Calculated properties

crystal & symmetry & method & a-axis lattice constant [Å] & length of lattice vector b [Å] & cell parameter along the c axis [Å] & theoretical density [g/cc] & mean nearest-neighbour distance [Å] & lattice parameter β (conventional cell) [°] \\
\hline
Ni$_{6}$Ga$_{2}$Al & No. 12 & r2SCAN meta-GGA & 4.419 & 12.56 & 4.176 & 8.369 & 2.440 & 117.4 \\